Computed values

| crystal | space group | system | theory | remark | result |
|---|---|---|---|---|---|
| MnRh3Ga2 | P2/m, no. 10 | - | SevenNet-l3i5 (machine-learned potential) | doubtful: it relaxed to a cell whose proportions differ from the given one's by over 8% | volume 14 Å³ per atom |
| (100)-oriented Ca2Hf3O8 surface | C2/m, no. 12 | 10.5 Å film | HSEsol | - | calculated band gap 4.6 eV |